Computed values

r2SCAN+D3(BJ)-ATM predicts that Ba2Ru7O18 (space group P-1) (remark: doubtful) has a density of states within about 0.4 eV of the Fermi energy of 0.344 states/eV per atom, a spin polarisation near the Fermi level of -14.92 % and a largest single-site spin moment (m_max) of 1.286 μB.
HSE06 gives a neutral Cd vacancy (site 1 of 2) in Cd2Zn4SeTe5 (space group P3m1) (36-atom cell) (remark: doubtful: the run may have ended in a false, metastable or unconverged electronic or spin state) a theoretical largest gap near EF of 0.721 eV, a theoretical energy gap between occupied and unoccupied states of 0.000 eV, a total spin moment ms of the cell of 0.136 μB and a largest single-site spin moment (m_max) of 0.088 μB.
r2SCAN+rVV10 predicts that a Pt dopant on a Zn site in ZnAl2O4 spinel (1 of 4 replaced) has a total spin moment ms of the cell of 2 μB and a largest single-site spin moment (m_max) of 1.149 μB.
PET-OMat-S (machine-learned potential) gives AuCu4 (space group I4/mmm) a mean atomic volume of 13 Å³ per atom.
HSE06 predicts that Sr2PdGa3 (space group P-6m2) (remark: doubtful: it includes the strain energy of another functional's geometry) has a ΔEf of -0.6 eV atom⁻¹.
vdW-DF-cx predicts that Zn substituting for In (10-fold site) in BaIr2In9 (space group P6/mmm) (1 in 18) (remark: doubtful: it includes the strain energy of another functional's geometry) has a substitutional energy of 0.2 eV.
r²SCAN gives a Si dopant on a C site in MoMnGaC (space group P6_3mc) (1 of 8 replaced) an a of 3.065 Å, a length of lattice vector c of 12.54 Å, a mean dopant–neighbour distance over the 6 closest atoms of 2.290 Å and an atomic volume change ΔΩ/Ω0 of 3.852 %.
PBEsol predicts that an YNiGe2(100) slab (space group Cmcm) (film 10.1 angstroms in thickness) has a specific surface energy of 1.4 J/m2.
PBEsol predicts that Ca substituting for Ba (9-fold site) in Ba5V5O14 (space group P-3m1) (1 in 5) has a density of states within about 0.4 eV of the Fermi energy of 0.395 states/eV per atom, a spin polarisation near the Fermi level of 45.01 %, a total spin moment ms of the cell of 5 μB and a largest single-site spin moment (m_max) of 1.522 μB.
r²SCAN gives an orthorhombic PtGe(110) slab (film 4.7 angstroms in thickness) a nearest-neighbor distance averaged over all atoms of 2.454 Å, a slab thickness between the outermost nuclei of 3.750 Å and a shortest interatomic distance of 2.399 Å.
PBEsol predicts that a neutral Ga vacancy in Ca2Cu3Ga (space group P6_3/mmc) (36-site supercell) has a density of states within about 0.4 eV of the Fermi energy of 0.477 states/eV per atom.
r2SCAN+rVV10 predicts that Ge substituting for P in Pb3Mn3P2TeO14 (space group P321) (1 in 4) (remark: not the ground state) has a theoretical largest gap near EF of 1.166 eV and a theoretical energy gap between occupied and unoccupied states of 1.166 eV.
PBEsol+DMFT gives AgCoF4 (space group Cmmm) (remark: not the ground state; doubtful: the run may have ended in a false, metastable or unconverged electronic or spin state) a max. long-lived d moment (PM state) of 2.846 μB and a largest equal-time local magnetic moment of any d shell of 2.875 μB.
r2SCAN+SOC gives a Mg4PtPdGe2(11-20) slab (space group P-6m2) (film 4.4 angstroms in thickness) a density of states within about 0.2 eV of the Fermi energy of 0.371 states/eV per atom.
optB88-vdW gives Cd substituting for In in Ag4InBi (space group F-43m) (1 in 4) (remark: doubtful: it includes the strain energy of another functional's geometry) a substitutional energy of 0.2 eV.
MVS predicts that RhNi4 (space group I4/m) has a net magnetic moment μ of 0.8 Bohr magnetons per atom.
TASK gives a NaO(11-20) slab (space group P6_3/mmc) (film 9.2 angstroms in thickness) (remark: doubtful: the result may have an error that comes from the set-up or the analysis) a theoretical lowest direct band-gap energy E_dir of 2.791 eV.
PBEsol gives VCrFeSi (space group F-43m) a density of states within about 0.2 eV of the Fermi energy of 0.758 states/eV per atom, a mean carrier speed at the Fermi energy of 2.027 10⁵ m/s, a spin polarisation near the Fermi level of -52.05 %, an isotropic shear modulus μ (Hill approximation) of 124.4 GPa, a Young's modulus (Voigt–Reuss–Hill average) of 320.4 GPa and an elastic stiffness coefficient c11 of 386.8 GPa.
TM predicts that BaScSi (space group P4/nmm) has a theoretical bandgap energy of 0.0 eV.
PBEsol predicts that Fe3Co3NiPt (space group C2/m) has a theoretical density of 10.85 g cm⁻³, a nearest-neighbor distance averaged over all atoms of 2.525 Å, an a of 7.119 Å, a lattice constant b of 7.171 Å, a length of lattice vector c of 5.050 Å and an angle β between the conventional lattice vectors a and c of 134.7 deg.
PBEsol gives a Ti3Fe2Pd(110) slab (space group P4/mmm) (film 8.1 angstroms in thickness) a theoretical bandgap energy of 0.0 eV.
r²SCAN gives KNaTa2O6 (space group Fm-3m) an a of 7.936 Å.
r2SCAN+rVV10 predicts that Pt3B2 (space group R-3c) has a density of states within about 0.4 eV of the Fermi energy of 0.135 states/eV per atom.
r²SCAN gives Sc3GaO6 (space group R-3) an a of 8.773 Å and a length of lattice vector c of 10.23 Å.
HSE06 gives Ta3Ru (space group Fm-3m) a density of states within about 0.4 eV of the Fermi energy of 0.576 states/eV per atom.
r²SCAN predicts that SnHgMg2S3Te (space group Imm2) has an average distance between Sn and its 4 nearest neighbours of 2.839 Å.
r²SCAN predicts that an Al dopant on a Ga site (next to 4 As) in In2GaAs2Sb (space group Pmm2) (1 of 4 replaced) has an a of 4.311 Å, a lattice constant b of 4.324 Å, a length of lattice vector c of 18.40 Å, a mean dopant–neighbour distance over the 4 closest atoms of 2.518 Å and an atomic volume change ΔΩ/Ω0 of -0.133 %.
EAM (force field) predicts that Ni5Co6 (space group C2/m) has a mean atomic volume of 11 Å³ per atom.
r2SCAN+D3(BJ)-ATM gives KRb2TiCl6 (space group R-3) a theoretical bandgap energy of 0.8 eV.
optPBE-vdW gives a ScPtNiGa(10-10) slab (space group P6_3mc) (film 10.8 angstroms in thickness) a density of states within about 0.2 eV of the Fermi energy of 0.562 states/eV per atom.
r²SCAN predicts that a Hf4TiN5(001) slab (space group I4/m) (film 4.5 angstroms in thickness) has a density of states within about 0.2 eV of the Fermi energy of 0.532 states/eV per atom.
r2SCAN+rVV10 gives a neutral Al vacancy (site 2 of 6) in GaAl3As4 (space group R3m) (48-atom cell, from the pure elements) an E_f of 4.6 eV.